bare α-quartz SiO2(0001), closed by siloxane bridges, band of the rock of CH3 bonded to N (mixed with the rock of CH3 bonded to C; rock of CH2 bonded to C and N; the lower in wavenumber of 2 such; 7 modes per cell) at the reacting site after the step Hf(NEtMe)4 → Hf(NEtMe)3* + NEtMe*, 1.4 nm² cell; r2SCAN+rVV10 (remark: the product may have lower forms); share of the named motion in the band: 50 %